La_i in a-SiCN:H ([H] = 21 at.%), for q = 0, averaged over cells with only the lowest-energy site of each counted | HSE06 on r²SCAN geometries (remark: not checked against measurements; the glass is a bond-switching model; the guest binds to a flaw of the glass in some cells; the glass settled further in some cells) | solution energy (atomic La reference) -6.70 eV
additional iridium atom in the amorphous Sc2O3 matrix, charge state +2, E_F at midgap, averaged over the lowest-energy site of each cell | DD-PBE0 on r²SCAN geometries (remark: not checked against measurements; a learned potential made the glass) | solution energy (atomic Ir reference) -3.72 eV
tantalum hemicarbide (Ta2C) (space group P-3m1), Ta-site Pt | r²SCAN (remark: not checked against measurements) | dissolution energy of Pt with elemental bulk Pt and Ta as reference states 2.39 eV
additional cobalt atom in the amorphous Si4O5N2 matrix, for q = 0, averaged over cells with only the lowest-energy site of each counted | r²SCAN (remark: not checked against measurements; a learned potential made the glass; charge or spin leaves the guest in some cells) | solution energy with bulk cobalt as the reference state 1.78 eV | solution energy (atomic Co reference) -2.85 eV
zirconium disilicide (ZrSi2) (space group Cmcm), Ir interstitial | RPBE on r²SCAN geometries (remark: not checked against measurements) | E_sol(Ir) vs. bulk Ir -0.97 eV
Ta4N5 (space group I4/m), Ta-site W | optB86b-vdW on r²SCAN geometries (remark: not checked against measurements) | dissolution energy of W with elemental bulk W and Ta as reference states 2.11 eV
hafnium carbide (HfC) (space group Fm-3m), Hf-site Li, element-rich limits at μ_i = μ_i(pure element) or where a vacancy formation energy reaches zero, other compounds neglected | PBEsol on r²SCAN geometries (remark: not checked against measurements) | solution energy of Li under Hf-rich conditions, relative to bulk Li 5.53 eV | solution energy of Li under C-rich conditions, relative to bulk Li 4.32 eV
isolated Mo atom dissolved in sp²-bonded a-BN, charge state +3, E_F at midgap, averaged over the lowest-energy site of each cell | r²SCAN (remark: not checked against measurements; the glass is a bond-switching model; the guest binds to a flaw of the glass in some cells; the glass settled further in some cells) | solution energy with bulk molybdenum as the reference state 5.58 eV | solution energy (atomic Mo reference) -0.04 eV